Calculations on the gas-phase reaction BHCl2 → BCl2 + H with a collision-limit estimate on ωB97M(2)//PBE0-D3(BJ) with Lindemann falloff (remark: not checked against measurements) yield a log10 of an upper bound on the rate constant in s⁻¹ (300 °C, in 100 Pa of N2) of -27.4.
With a collision-limit estimate on PBE0-D3(BJ) with Lindemann falloff, we obtain for the gas-phase reaction MoCp2Cl2 → MoCp2Cl + Cl (remark: not checked against measurements) a log10 of an upper bound on the rate constant in s⁻¹ (300 °C, in 100 Pa of N2) of -8.2.
Calculations on the gas-phase reaction Al(CH3CH(CH3)O)Cl2 → AlCl2 + CH3CH(CH3)O with a collision-limit estimate on PBE0-D3(BJ) with Lindemann falloff (remark: not checked against measurements) yield a log10 of an upper bound on the rate constant in s⁻¹ (300 °C, in 100 Pa of N2) of -21.2.
With a collision-limit estimate on PBE0-D3(BJ) with Lindemann falloff, we obtain for the gas-phase reaction Si2H6 → 2 SiH3 (remark: not checked against measurements) a log10 of an upper bound on the rate constant in s⁻¹ (300 °C, in 100 Pa of N2) of -10.7.